First-principles data

Calculations on Br8KScSn2 (space group P2/m) with r2SCAN+rVV10 yield a mean net atomic charge of K from Bader analysis of 0.84 e, a mean net atomic charge of Sc from Bader analysis of 1.92 e, a mean net atomic charge of Sn from Bader analysis of 1.23 e and a mean net atomic charge of Br from Bader analysis of -0.65 e.
With r2SCAN meta-GGA, we obtain for Se4Tb3 (space group I-43d) a mean net atomic charge of Tb from Bader analysis of 1.78 e and a mean net atomic charge of Se from Bader analysis of -1.33 e.
Calculations on B3HLiNaO8Si (space group P21/c) with r2SCAN meta-GGA yield a mean net atomic charge of Na from Bader analysis of 0.90 e, a mean net atomic charge of Li from Bader analysis of 0.90 e, a mean net atomic charge of H from Bader analysis of 0.61 e, a mean net atomic charge of Si from Bader analysis of 3.33 e, a mean net atomic charge of B from Bader analysis of 2.44 e and a mean net atomic charge of O from Bader analysis of -1.63 e.
Calculations on Au2In3PtSc3 (space group P-62m) with r2SCAN meta-GGA yield a mean net atomic charge of Sc from Bader analysis of 1.62 e, a mean net atomic charge of Pt from Bader analysis of -1.65 e, a mean net atomic charge of Au from Bader analysis of -1.76 e and a mean net atomic charge of In from Bader analysis of 0.11 e.
Calculations on Sr2CeOsO6 (space group P21/c) with r2SCAN meta-GGA yield a mean net atomic charge of Sr from Bader analysis of 1.62 e, a mean net atomic charge of Ce from Bader analysis of 2.23 e, a mean net atomic charge of Os from Bader analysis of 2.09 e and a mean net atomic charge of O from Bader analysis of -1.26 e.
Calculations on InMn8Nb3 (space group Cm) with r2SCAN meta-GGA yield a mean net atomic charge of Nb from Bader analysis of 0.62 e, a mean net atomic charge of Mn from Bader analysis of -0.22 e and a mean net atomic charge of In from Bader analysis of -0.09 e.
Calculations on AsBa2Pd3 (space group Pmm2) with r2SCAN meta-GGA yield a mean net atomic charge of Ba from Bader analysis of 1.31 e, a mean net atomic charge of Pd from Bader analysis of -0.65 e and a mean net atomic charge of As from Bader analysis of -0.67 e.
Calculations on Fe3NiRh6 (space group P21/m) with r2SCAN meta-GGA yield a mean net atomic charge of Fe from Bader analysis of 0.69 e, a mean net atomic charge of Ni from Bader analysis of 0.15 e and a mean net atomic charge of Rh from Bader analysis of -0.37 e.
Calculations on C4H8ClN3O (space group P21/c) with r2SCAN+rVV10 yield a mean net atomic charge of C from Bader analysis of 1.00 e, a mean net atomic charge of H from Bader analysis of 0.25 e, a mean net atomic charge of O from Bader analysis of -1.23 e, a mean net atomic charge of N from Bader analysis of -1.32 e and a mean net atomic charge of Cl from Bader analysis of -0.76 e.
With r2SCAN meta-GGA, we obtain for AuCuTi2 (space group P4mm) a mean net atomic charge of Ti from Bader analysis of 0.91 e, a mean net atomic charge of Cu from Bader analysis of -0.54 e and a mean net atomic charge of Au from Bader analysis of -1.19 e.
With r2SCAN meta-GGA, we obtain for F11H2KTi2 (space group P-1) a mean net atomic charge of K from Bader analysis of 0.93 e, a mean net atomic charge of Ti from Bader analysis of 2.54 e, a mean net atomic charge of H from Bader analysis of 0.75 e and a mean net atomic charge of F from Bader analysis of -0.68 e.
With r2SCAN+rVV10, we obtain for PdSe2Te2 (space group C2/m) a mean net atomic charge of Pd from Bader analysis of -0.02 e, a mean net atomic charge of Te from Bader analysis of 0.37 e and a mean net atomic charge of Se from Bader analysis of -0.36 e.
Calculations on SmPdSb2 (space group P4/nmm) with r2SCAN meta-GGA yield a mean net atomic charge of Sm from Bader analysis of 1.57 e, a mean net atomic charge of Pd from Bader analysis of -0.61 e and a mean net atomic charge of Sb from Bader analysis of -0.48 e.
With r2SCAN+rVV10, we obtain for Cl12K2Pb5 (space group C2/m) a mean net atomic charge of K from Bader analysis of 0.85 e, a mean net atomic charge of Pb from Bader analysis of 1.34 e and a mean net atomic charge of Cl from Bader analysis of -0.70 e.
Calculations on BaO14P4Ti2 (space group C2/c) with r2SCAN+U yield a mean net atomic charge of Ba from Bader analysis of 1.71 e, a mean net atomic charge of Ti from Bader analysis of 2.18 e, a mean net atomic charge of P from Bader analysis of 3.89 e and a mean net atomic charge of O from Bader analysis of -1.54 e.
With r2SCAN meta-GGA, we obtain for Na4SbSc3Se8 (space group R-3m) a mean net atomic charge of Na from Bader analysis of 0.86 e, a mean net atomic charge of Sc from Bader analysis of 1.82 e, a mean net atomic charge of Sb from Bader analysis of 1.13 e and a mean net atomic charge of Se from Bader analysis of -1.25 e.
With r2SCAN+rVV10, we obtain for TaPdTe5 (space group Cmcm) a mean net atomic charge of Pd from Bader analysis of -0.20 e, a mean net atomic charge of Ta from Bader analysis of 1.40 e and a mean net atomic charge of Te from Bader analysis of -0.24 e.
Calculations on Cu9In2Zr (space group R-3m) with r2SCAN meta-GGA yield a mean net atomic charge of Zr from Bader analysis of 1.66 e, a mean net atomic charge of Cu from Bader analysis of -0.26 e and a mean net atomic charge of In from Bader analysis of 0.32 e.
Calculations on Ti2Sb (space group P4/nmm) with r2SCAN meta-GGA yield a mean net atomic charge of Ti from Bader analysis of 0.91 e and a mean net atomic charge of Sb from Bader analysis of -1.83 e.
Calculations on Al3Ge2RhScY2 (space group Amm2) with r2SCAN meta-GGA yield a mean net atomic charge of Y from Bader analysis of 1.59 e, a mean net atomic charge of Sc from Bader analysis of 1.53 e, a mean net atomic charge of Rh from Bader analysis of -3.60 e, a mean net atomic charge of Al from Bader analysis of 1.18 e and a mean net atomic charge of Ge from Bader analysis of -2.32 e.
Calculations on La3SbSe2 (space group P-3m1) with r2SCAN+rVV10 yield a mean net atomic charge of La from Bader analysis of 1.56 e, a mean net atomic charge of Sb from Bader analysis of -1.66 e and a mean net atomic charge of Se from Bader analysis of -1.51 e.
Calculations on CuNi3Sc2 (space group P63/mmc) with r2SCAN meta-GGA yield a mean net atomic charge of Sc from Bader analysis of 1.50 e, a mean net atomic charge of Ni from Bader analysis of -0.80 e and a mean net atomic charge of Cu from Bader analysis of -0.60 e.
Calculations on TiNiAs (space group Pnma) with r2SCAN meta-GGA yield a mean net atomic charge of Ti from Bader analysis of 1.36 e, a mean net atomic charge of Ni from Bader analysis of -0.24 e and a mean net atomic charge of As from Bader analysis of -1.12 e.
Calculations on AgMgPd3 (space group C2/c) with r2SCAN meta-GGA yield a mean net atomic charge of Mg from Bader analysis of 1.60 e, a mean net atomic charge of Pd from Bader analysis of -0.49 e and a mean net atomic charge of Ag from Bader analysis of -0.13 e.